First-principles data

Crystal & Space group & Case & Functional & Remark & Result \\
\hline
molybdenum disilicide & I4/mmm & dissolved Al, Δμ_i ≤ 0 and vacancy E_f ≥ 0 as the only bounds on the rich limits, no limits from other compounds & optB86b-vdW on r²SCAN geometries & the same calculation in r2SCAN missed its lab check; may not be converged with the cell's size; this route is in doubt & equilibrium activation energy of diffusion by Si vacancies, from its most stable site (Mo-rich) 2.24 eV; equilibrium activation energy of diffusion by Si vacancies, from its most stable site (Si-rich) 2.93 eV \\
tungsten disilicide & I4/mmm & dissolved Mg, Δμ_i ≤ 0 and vacancy E_f ≥ 0 as the only bounds on the rich limits, no limits from other compounds & optB86b-vdW on r²SCAN geometries & the same calculation in r2SCAN missed its lab check; may not be converged with the cell's size; this route is in doubt & equilibrium activation energy of diffusion by Si vacancies, from its most stable site (W-rich) 2.30 eV; equilibrium activation energy of diffusion by Si vacancies, from its most stable site (Si-rich) 2.76 eV \\
nickel monosilicide & Pnma & dissolved Au, Δμ_i ≤ 0 and vacancy E_f ≥ 0 as the only bounds on the rich limits, no limits from other compounds & optB86b-vdW on r²SCAN geometries & the same calculation in r2SCAN missed its lab check & equilibrium activation energy of diffusion by Si vacancies, from its most stable site (Ni-rich) 2.15 eV; equilibrium activation energy of diffusion by Si vacancies, from its most stable site (Si-rich) 3.82 eV \\
TaSi2 & P6222 & dissolved Na, rich limits set by the pure elements or spontaneous vacancies, ignoring other compounds & optB86b-vdW on r²SCAN geometries & the same calculation in r2SCAN missed its lab check & equilibrium activation energy of diffusion by Si vacancies, from its most stable site (Ta-rich) 2.12 eV; equilibrium activation energy of diffusion by Si vacancies, from its most stable site (Si-rich) 3.54 eV \\